Simulation summary

The point defect S_O in La3ONS2 [No. 12] was studied in r2SCAN with HSE06 band edges, where its unpaired electrons (charge +1) equals 1 and its unpaired electrons (charge 0) equals 0.00.
Within r2SCAN with HSE06 band edges, the point defect C_P in NaZnP [No. 129] is found to have a unpaired electrons (charge 0) of 1 and a unpaired electrons (charge -1) of 0.00.